Simulation summary

Nb4N5 on GaAs(001)
functional: r²SCAN
interface energy E_int: 1.58 J/m2

hexagonal NiAs (10-11)/monoclinic In2Ge2O7 (111) interface
functional: r2SCAN+rVV10
shortest distance across the interface: 1.91 Å
dipole potential step across the interface: -0.28 eV

film of Co (0001) on ε-TaN-type TaN (10−11)
functional: r2SCAN+rVV10
interfacial distance: 1.53 Å

amorphous SixHf1−xO2 (x = 0.6)/Ga2AsP interface
functional: dielectric-dependent PBE0
remark: a learned potential made the glass; this method failed its lab check
calculated gate dielectric bandgap: 7.980 eV

Pnma GeSe(001) on Pnma GdScO3(100)
functional: r2SCAN+rVV10
ideal work of separation: 0.55 J/m2
shortest distance across the interface: 1.94 Å
dipole potential step across the interface: 0.89 eV

cubic InP (110)/cubic CuI (110) junction
functional: HSE
remark: not checked against measurements
valence band discontinuity ΔEv (positive if higher in the film): -0.33 eV
conduction band discontinuity ΔEc (positive if higher in the film): -1.49 eV

rhombohedral InSe (0001)/cubic CeO2 (111) interface
functional: r2SCAN+rVV10
ideal work of separation: 0.42 J/m2
shortest distance across the interface: 3.39 Å
dipole potential step across the interface: -0.38 eV

film of Pt (111) on corundum-type Ga2O3 (11−20)
functional: r2SCAN+rVV10
remark: this method failed a lab check: a work of adhesion's change between two substrates
ideal work of separation: 1.44 J/m2
adhesion work (no more than twice the surface energy of the metal): 1.44 J/m2
equilibrium wetting angle θeq: 108 deg